## nickel beryllium phosphide (NiBeP) in Pnma
PBE results
magnetic moment per atom: 0.0 Bohr magnetons per atom

## TiScAgSe4 in Imma, #74
r²SCAN+rVV10 results
magnetic moment per atom: 0.0 Bohr magnetons per atom

## manganese gallium fluoride (MnGaF$_5$) in C2/c
r²SCAN+U results
magnetic moment per atom: 0.0 Bohr magnetons per atom

## rubidium sodium telluride (RbNaTe) in Pbca
r2SCAN results
magnetic moment per atom: 0.0 Bohr magnetons per atom

## nickel tantalum selenide (NiTa$_2$Se$_7$) in C2/m
r2SCAN results
magnetic moment per atom: 0.0 Bohr magnetons per atom

## strontium arsenide (Sr$_2$As) in I4/mmm
r2SCAN results
magnetic moment per atom: 0.0 Bohr magnetons per atom

## lithium iron aluminum hydride (LiFeAlH$_6$) in F$\bar{4}$3m
r2SCAN results
magnetic moment per atom: 0.0 Bohr magnetons per atom

## intermetallic HfNi$_3$Be$_2$ in P6/mmm
r2SCAN results
magnetic moment per atom: 0.0 Bohr magnetons per atom

## intermetallic Gd$_2$Pt$_{11}$ in P6/mmm
PBE results
magnetic moment per atom: 1.1 Bohr magnetons per atom

## GaTeCl in Pnnm
r²SCAN+rVV10 results
magnetic moment per atom: 0.0 Bohr magnetons per atom

## RbTlS in P63/mmc
HSEsol results
magnetic moment per atom: 0.0 Bohr magnetons per atom

## BiPO4 in I41/amd
r2SCAN results
magnetic moment per atom: 0.0 Bohr magnetons per atom